Computed values

Within PET-MAD-S 1.6 (machine-learned potential), the Ca₂AgAuAs₂(112̄0) surface (P6̄m2, #187) (4.4 Å thick) is found to have an E_surf of 0.9 J/m^2. Within DFT (PBEsol), Ge substituting for Li (site 2 of 2) in Föppl-structure lithium peroxide (1 out of 16) is found to have a net spin magnetisation per cell of 3 μB and a maximum local spin moment of 0.305 μB.